compound  space group  theory  mean interband ε2 from 800 to 2500 nm
V5FeRu4  P4/mmm  r2SCAN meta-GGA  37
Ce6B2C3Br3  P2/m  r2SCAN meta-GGA  15
Sr2AgAu3  Cm  r2SCAN meta-GGA  21
Sc2Rh5InGe2  #127  r2SCAN meta-GGA  35
MAX-phase Zr2InN  -  r2SCAN meta-GGA  27
Na2Po5  #12  r2SCAN+rVV10  16
MgCrAu6  #123  r2SCAN meta-GGA  38
Rh4Zn3Sn  #123  r2SCAN meta-GGA  17
Y2CoRuSi2  #115  r2SCAN meta-GGA  31
Ca5Cu2Ga  I4/mcm  r2SCAN meta-GGA  36
RhAuSb4  P21/c  r2SCAN meta-GGA  30
cubic perovskite SrTaO3  #221  r2SCAN meta-GGA  0.16